First-principles data

rev-vdW-DF2 predicts that CHCH2OH on the (0001) surface of cobalt has a smallest bond length between C of the adsorbate and Co of the surface of 1.94 angstrom, a smallest bond length between H of the adsorbate and Co of the surface of 1.83 angstrom, a smallest bond length between O of the adsorbate and Co of the surface of 2.20 angstrom, a longest C-H bond length in the adsorbate of 1.16 angstrom, a d(C–C) in the adsorbate of 1.51 angstrom and a C-O bond length of the adsorbed species of 1.46 angstrom.
rev-vdW-DF2 gives Al/Co-terminated CoAl(110) with adsorbed CHCHCC a smallest bond length between C of the adsorbate and Co of the surface of 1.85 angstrom, a smallest bond length between C of the adsorbate and Al of the surface of 2.19 angstrom, a d_max(C-C) within the adsorbate of 1.41 angstrom and a C-H bond length of the adsorbed species of 1.10 angstrom.